hybrid DFT (HSE06) run on MgHf₂Zr (1 1 0) surface in P4mm, No. 99, 6.6 Å film finished: DOS near EF (about ±0.2 eV) = 0.844 states/eV per atom
SevenNet-0+D3(BJ) (machine-learned potential) run on Cd₄SiSe₆ in Cc, No. 9, Si-site Sb (Sb_Si), 1 in 4 finished: energy of substitution = 1.5 eV
GW (G₀W₀@r2SCAN) run on silver bismuth tungstate (AgBiW₂O₈) in I4̄, No. 82, neutral O self-interstitial (Oᵢ), 24-atom cell finished: theoretical maximum bandgap in the neighbourhood of the Fermi energy = 2.373 eV, theoretical energy of the lowest unoccupied state relative to the highest occupied state = 1.180 eV
r2SCAN+D3(BJ) run on GaS2 in P-1, sheet, 3 layers finished: theoretical electronic band gap = 1.5 eV
WC run on NbWPtAl₃ in R3m, No. 160 finished: theoretical electronic band gap = 0.0 eV
hybrid DFT (HSE06) run on In₂Ga₂SnO₈ in C2/m, No. 12 (remark: doubtful: it relaxed to a cell whose proportions differ from the given one's by over 8%) finished: theoretical maximum bandgap in the neighbourhood of the Fermi energy = 3.048 eV, theoretical energy of the lowest unoccupied state relative to the highest occupied state = 3.048 eV
MACE-MPA-0 (machine-learned potential) run on Si₃Ge₄ in C2/m, No. 12 finished: average volume per atom = 22 A^3/atom
DFT-LDA run on ordered Mg₂.₅Zn₀.₅Ag₂ in P4/mmm, No. 123, neutral vacancy on the Mg sublattice (V_Mg) (site 3 of 3), 40-atom cell, from the pure elements (remark: doubtful: it includes the strain energy of another functional's geometry) finished: energy of formation = 1.2 eV
r2SCAN+rVV10 run on Hf₂Mo₂C₃ (0 0 1) surface in C2/m, No. 12, 15.6 Å film finished: specific surface energy = 2.7 J/m^2
DFT (r2SCAN) run on Ti₃CrN₄ in Pmmm, No. 47, Ti-site W (W_Ti) (site 2 of 2), 1 in 12 finished: a-axis lattice constant = 2.993 Å, unit-cell edge length b = 4.212 Å, unit-cell edge length c = 5.956 Å, ⟨dNN⟩ (dopant site, 6-fold coordination) = 2.154 Å, per-atom volume change ΔV/V0 = 0.444 %
DFT (r2SCAN) run on CrFe17Ge6 in C2 finished: DOS near EF (about ±0.4 eV) = 0.534 states/eV per atom, spin polarisation near the Fermi level = -16.85 %, maximum site-projected spin moment = 2.515 μ_B
DFT (PBEsol) run on Ca₂Au₈Sn in P1̄, No. 2, neutral vacancy on the Au sublattice (V_Au) (next to 4 Au and 2 Sn), 33-atom cell finished: DOS near EF (about ±0.4 eV) = 0.341 states/eV per atom
hybrid DFT (HSE06) run on NaLiScSbS₄ in P2/m, No. 10 finished: theoretical electronic band gap = 2.1 eV
DFT (r2SCAN) run on Ba₃Mg₂As₄ (0 1 0) surface in C2/m, No. 12, 9.1 Å film finished: EA = 2.6 eV
rVV10 run on TaTe5 in Cmcm finished: DOS near EF (about ±0.4 eV) = 0.538 states/eV per atom, Hill-averaged shear modulus GH = 10.68 GPa, modulus of elasticity (Hill average) = 28.41 GPa, ν_VRH = 0.330
r2SCAN+SOC run on dicalcium cuprate (Ca₂CuO₃) in Immm, No. 71, Ca-site La (La_Ca), 1 in 10 finished: DOS near EF (about ±0.4 eV) = 0.173 states/eV per atom